DFT results

- Σ51 (551)[1-10] symmetric tilt grain boundary in fcc Cu, pulled perpendicular to the grain boundary at 0 K, cross-sectional lattice fixed, 48 sites, minimum width 2.5 Å, boundaries spaced 12 Å, plane waves to 450 eV, strain counted from the clean bicrystal: r2SCAN meta-GGA (remark: a rearranged structure's, as its atoms slid first) bond length of the Cu–Cu neighbors most stretched under load at peak stress 3.80 angstrom, radius of the largest void at peak stress, measured to the nearest nucleus 2.2 angstrom, maximum lateral displacement between neighbouring atoms at peak stress 1.1 angstrom